Computed values

triclinic Cu₁₂SnSi₅O₁₈ (P1) was studied in DFT-r2SCAN, where its electronic part of the relative permittivity at the r²SCAN level equals 4.11.